{"formula": "TiGeSi", "sg": "C2/c, No. 15", "xc": "PBEsol", "electron-phonon coupling constant λ": 0.284, "electron mean free path λ (300 K) [nm]": 11.49}
{"formula": "CuAg3Cl4", "sg": "I-42m, No. 121", "case": "(100)-plane biaxial strain: +2.4%", "xc": "HSE06", "theoretical lowest direct band-gap energy E_dir [eV]": 2.137, "E_strained − E_unstrained [meV per atom]": 1.304, "mean in-plane normal stress in the tension-positive convention [GPa]": 0.341}